Relaxed structures from a DFT study of Re on Nb's site in Nb (Im-3m)

They can include metastable forms and reference structures, such as a clean host or a free molecule. Learned potentials proposed many of the starting structures, and made any amorphous part.

A periodic cell (Nb127Re), relaxed in PBEsol:
128
Lattice="0 13.0859 0 13.0859 0 0 0 0 -13.0859" pbc="T T T"
Nb 6.551 6.44 -13.066
Nb 3.276 6.54 -13.058
Nb 9.907 3.22 -13.05
Nb 0.091 3.314 -13.033
Nb 9.822 6.483 -12.968
Nb 0.005 6.583 -12.96
Nb 9.803 9.754 -13.043
Nb 13.072 9.856 -13.036
Nb 4.955 1.532 -11.562
Nb 4.876 11.353 -11.567
Nb 8.245 1.507 -11.514
Nb 1.652 1.608 -11.455
Nb 4.91 4.81 -11.466
Nb 4.836 8.082 -11.473
Nb 8.167 11.325 -11.518
Nb 1.582 11.487 -11.457
Nb 11.529 1.579 -11.41
Nb 8.18 4.776 -11.406
Nb 1.631 4.9 -11.391
Nb 8.104 8.046 -11.409
Nb 1.561 8.194 -11.394
Nb 11.466 11.455 -11.406
Nb 11.449 4.863 -11.334
Nb 11.381 8.153 -11.33
Nb 6.542 3.137 -9.864
Nb 3.266 3.232 -9.854
Nb 6.434 9.689 -9.873
Nb 3.164 9.778 -9.857
Nb 3.247 13.043 -9.922
Nb 6.527 12.954 -9.946
Nb 9.81 13.004 -9.858
Re 13.074 0.008 -9.832
Nb 9.809 3.187 -9.777
Nb 13.075 3.269 -9.763
Nb 6.451 6.416 -9.795
Nb 3.172 6.509 -9.789
Nb 9.715 9.737 -9.777
Nb 12.984 9.835 -9.758
Nb 9.724 6.457 -9.703
Nb 12.986 6.553 -9.691
Nb 1.604 1.642 -8.251
Nb 4.896 1.579 -8.295
Nb 4.817 11.396 -8.301
Nb 8.109 11.366 -8.253
Nb 8.189 1.546 -8.243
Nb 11.482 1.61 -8.203
Nb 4.848 4.856 -8.19
Nb 4.774 8.127 -8.197
Nb 1.536 11.523 -8.248
Nb 11.415 11.493 -8.199
Nb 8.119 4.822 -8.132
Nb 1.569 4.945 -8.126
Nb 11.387 4.907 -8.066
Nb 8.045 8.092 -8.138
Nb 1.5 8.239 -8.124
Nb 11.319 8.2 -8.062
Nb 3.276 0.056 -6.656
Nb 6.543 13.049 -6.676
Nb 9.819 0.003 -6.583
Nb 0.01 0.097 -6.575
Nb 6.559 3.232 -6.593
Nb 3.283 3.328 -6.586
Nb 6.446 9.777 -6.609
Nb 3.176 9.871 -6.586
Nb 9.834 3.271 -6.501
Nb 0.016 3.364 -6.498
Nb 6.461 6.508 -6.522
Nb 3.184 6.604 -6.515
Nb 9.723 9.822 -6.514
Nb 12.994 9.915 -6.492
Nb 9.735 6.548 -6.431
Nb 13.002 6.644 -6.425
Nb 8.259 1.633 -4.966
Nb 4.989 1.674 -5.02
Nb 1.72 1.767 -4.961
Nb 8.177 11.441 -4.975
Nb 4.907 11.486 -5.031
Nb 1.634 11.586 -4.966
Nb 11.539 1.723 -4.903
Nb 4.931 4.944 -4.917
Nb 8.202 4.905 -4.86
Nb 4.851 8.215 -4.926
Nb 8.121 8.173 -4.867
Nb 11.454 11.544 -4.907
Nb 1.66 5.041 -4.848
Nb 11.474 5.002 -4.79
Nb 1.578 8.313 -4.85
Nb 11.391 8.27 -4.791
Nb 3.363 0.091 -3.386
Nb 6.636 13.078 -3.398
Nb 9.913 0.029 -3.307
Nb 0.097 0.133 -3.294
Nb 6.657 3.261 -3.318
Nb 3.384 3.36 -3.309
Nb 6.539 9.803 -3.333
Nb 3.268 9.911 -3.321
Nb 9.933 3.301 -3.228
Nb 0.115 3.398 -3.219
Nb 6.562 6.533 -3.25
Nb 3.291 6.635 -3.244
Nb 9.833 6.573 -3.157
Nb 0.017 6.672 -3.15
Nb 9.813 9.844 -3.236
Nb 13.083 9.948 -3.223
Nb 5.04 1.628 -1.751
Nb 4.963 11.442 -1.759
Nb 8.311 1.59 -1.697
Nb 1.766 1.731 -1.669
Nb 4.913 8.169 -1.658
Nb 8.231 11.398 -1.703
Nb 1.685 11.55 -1.674
Nb 11.584 1.688 -1.611
Nb 4.991 4.898 -1.65
Nb 8.261 4.858 -1.59
Nb 1.719 5.001 -1.578
Nb 8.179 8.126 -1.596
Nb 1.641 8.271 -1.583
Nb 11.505 11.502 -1.613
Nb 11.532 4.96 -1.519
Nb 11.451 8.226 -1.522
Nb 6.529 9.714 -0.057
Nb 6.62 12.987 -0.124
Nb 3.342 13.084 -0.105
Nb 0.075 0.049 -0.008
Nb 6.639 3.166 -0.049
Nb 3.364 3.261 -0.035
Nb 3.257 9.818 -0.047
Nb 9.892 13.034 -0.036
